Calculated properties

Formula  Space group  System  Functional  Remark  Result
SrCa$_2$Te$_3$(010) surface  Immm, No. 71  9.6 Å film  optB88-vdW  doubtful: it includes the strain energy of another functional's geometry  specific surface energy 0.44 J m-2
Ba$_5$As$_2$  C2/c, No. 15  Sr-for-Ba substitution (Sr$_\text{Ba}$) (4-fold site), 10% Sr  r²SCAN+D3(BJ)  -  mean density of states in a window of roughly ±0.4 eV centred on E$_F$ 0.825 states/eV per atom
Ga$_5$NP$_3$As  R3m, No. 160  -  HISS  -  computed energy band gap 0.00 eV
ScZr$_4$Se$_8$  R$\bar{3}$m, No. 166  -  LDA  -  mean density of states in a window of roughly ±0.4 eV centred on E$_F$ 0.432 states/eV per atom
zinc-blende BeSe  F-43m  Ru substituting for Be, 1 in 27  r²SCAN  -  length of lattice vector a 5.184 Å; doped-site bond distance d$_{avg}$, averaged over the 4 nearest neighbours 2.417 Å; change in average atomic volume 1.268 %
Nb$_5$Ru$_6$Pt(001) surface  Immm, No. 71  12.7 Å film  r²SCAN+SOC  -  workfunction 4.57 eV
MgYGaS$_4$  Imma, No. 74  neutral S monovacancy (V$_\text{S}$) (next to 1 Ga, 1 Mg and 2 Y), 28-atom cell, from the pure elements  HSE06  doubtful: it includes the strain energy of another functional's geometry  formation energy 3.18 eV
Mg$_3$CdIr$_4$Rh$_4$Al$_4$  P$\bar{4}$3m, No. 215  -  PET-OMat-S (machine-learned potential)  -  polycrystalline transverse sound velocity 2.902 km/s; θ$_D$ from elastic constants 394.9 K
γ-TeO2  P212121  Ga substituting for Te, 1 in 8  PBEsol  -  total spin magnetic moment of the cell 1 μ_B; largest atomic spin magnetic moment 0.176 μ_B
SrO2  Immm  (100) surface, 10.5 Å film  r²SCAN+rVV10  -  electron affinity χ 1.27 eV
Nb$_{13}$Rh$_3$  Amm2, No. 38  Ag-for-Rh substitution (Ag$_\text{Rh}$) (next to 12 Nb and 2 Rh), 1 in 6  BLYP  doubtful: it includes the strain energy of another functional's geometry  energy of substitution 1.69 eV
Ta$_4$Nb$_4$AsP$_7$  Cm, No. 8  Mo-for-Ta substitution (Mo$_\text{Ta}$) (site 2 of 4), 1 in 8  HSE06  -  mean density of states in a window of roughly ±0.4 eV centred on E$_F$ 0.210 states/eV per atom